Task: estimate the SCAN+rVV10 result for a (110)-oriented surface of Ti3Mo2Al (P4/mmm, no. 123) (9.1-Å-thick slab).
Answer: calculated band-gap energy 0.0 eV

Q: What does DFT (r2SCAN) give for a (10-10)-oriented surface of La3Pt2In3 (P-62m, no. 189) (20.2-Å-thick slab)?
A: The surface energy γ is 1.1 J/m².

Task: estimate the hybrid DFT (HSE06) result for a (101)-cut slab of Sc3CuAl2 (~12 Å thick ({310} of the parent cubic lattice), outermost Al replaced by Mg).
Answer: density of states within about 0.2 eV of the Fermi energy 0.572 states/eV per atom

Task: estimate the r2SCAN+SOC result for Mg4Zn3HgF8 (R-3m, no. 166) (remark: doubtful: it includes the strain energy of another functional's geometry).
Answer: enthalpy of mixing ΔH_mix from the R-3m end members MgHgF2 and MgZnF2 -3.851 meV atom⁻¹